Computed values

HSE06 predicts that Er on Hf's site in HfSiO4 (I41/amd) has an Er–O nearest-neighbour bond length for charge +1 of 2.12 angstrom, an off-center displacement of Er (charge state +1) of 0.22 angstrom, an Er–O nearest-neighbour bond length for charge -1 of 2.22 angstrom and an off-center displacement of Er (charge state -1) of 0.00 angstrom.